We ran r²SCAN+rVV10//rev-vdW-DF2 on Ir(111) with adsorbed IrH(PF3) (remark: the same calculation in rev-vdW-DF2 missed its lab check; some starts fell apart, so it may be short-lived) and found that its E_f (vs. Ir(s), HF(g), PH3(g), H2(g)) is -2.59 eV.
When SiH2OC(CH3)(CHC(CH3)(O)) on Ru(10-15) is calculated with r²SCAN+rVV10//rev-vdW-DF2 (remark: the same calculation in rev-vdW-DF2 missed its lab check; some starts fell apart, so it may be short-lived), the formation energy relative to CH4(g), H2O(g), SiH4(g) and H2(g) is 0.76 eV.
We ran DD-PBE0 on N occupying the oxygen site in underdense a-InGaZnO4 (ρ = 5.53 g cm⁻³) (O position, pre-defect bond distances (Å): 1.86 (Ga), 1.94 (Zn), 2.32 (In), 2.40 (In), EC − EF = 0, ref. ½N2 and ½O2) (remark: a learned potential made the glass; not checked against measurements, and a related check on crystals missed; one site in one model) and found that its E_form, charge state +1 is 6.54 eV and its E_form, charge state -1 is 3.45 eV.
When Mo((CH3)3CN)2(CH3)Cl adsorbed on Mo(110) is calculated with r²SCAN+rVV10//rev-vdW-DF2 (remark: the same calculation in rev-vdW-DF2 missed its lab check; a ligand is bound by another atom than usual), the formation energy E_f with respect to solid molybdenum and gaseous CH4, NH3, HCl and H2 is 2.14 eV.
When Rh(acac) adsorbed on Rh(211) (acac: acetylacetonate) is calculated with RPBE//rev-vdW-DF2 (remark: the same calculation in rev-vdW-DF2 missed its lab check), the E_f (vs. Rh(s), CH4(g), H2O(g), H2(g)) is 6.24 eV.